compound; space group; system; functional; remark; result
La₂Sc₂BiSb; I4mm; -; r2SCAN meta-GGA; -; electronic DOS in a window of about ±0.2 eV centered on the Fermi energy 1.289 states/eV per atom
Cu3Au-type MnPt₃; -; Pb_Mn defect, 1 out of 8; DFT (PBEsol); -; "a 3.898 Å; average distance from the dopant site to its 12 nearest neighbors 2.828 Å; per-atom volume change ΔV/V0 2.000 %"
Ag3Cu; P4/nmm; (100) surface, 7.1 Å film; r2SCAN meta-GGA; -; workfunction 4.13 eV
W₂MoSiC₄; P3m1; (112̄0) surface plane, d_slab = 6.2 Å; HISS+SOC; doubtful: the cells may differ in a second way, such as a distortion that only some of them made, so their differences needn't come from the stated change; calculated electronic band gap 0.00 eV
Hf2Nb2CN3; P4/mmm; neutral Nb-on-Hf antisite (next to 2 C and 4 N), 32-atom cell; GAM; -; electronic DOS in a window of about ±0.4 eV centered on the Fermi energy 0.407 states/eV per atom
Zr₃PtN; Cmcm; (110) surface plane, d_slab = 12.8 Å; optPBE-vdW; -; calculated electronic band gap 0.00 eV
Ni2GeSi; Pmc21; -; MACE-MPA-0 (machine-learned potential); without LO-TO splitting; ω_max(Γ) 342 cm-1
GaAlPSb; Pm; Sn_Al defect (site 1 of 3), 1 out of 12; r²SCAN-L; doubtful: it includes the strain energy of another functional's geometry; substitution energy E_sub 1.79 eV